Calculated properties

| crystal | system | theory | remark | O 1s XPS peak shift in binding energy, referenced to O with 2 bonded H neighbours in H₂O vapour [eV] | O 1s CLS in the initial-state approximation, relative to O bonded to 2 H in an isolated H₂O molecule [eV] | screening term in ΔEB(O 1s) relative to O bound to 2 H in H₂O(g) [eV] |
|---|---|---|---|---|---|---|
| am-InGaZnO₄ with a surface OH concentration of 6.9 per nm² | O atom (in C2H7InNO; bonded to H and In; accepting an H bond from O, donating an H bond to O) of the adsorbed product of the step O-In(NMe2)2* + H2O → O-In(NMe2)(OH)* + HNMe2 (earlier: In(NMe2)3 monomer binds at O-H and loses NMe2 as HNMe2), coverage 0.86 per nm² | r2SCAN ΔSCF on r2SCAN+rVV10 geometries | not checked against measurements; one small patch, and a learned potential made the glass; the surface is metastable, as it has a lower form; the product may have lower forms | -3.60 | -0.19 | -3.41 |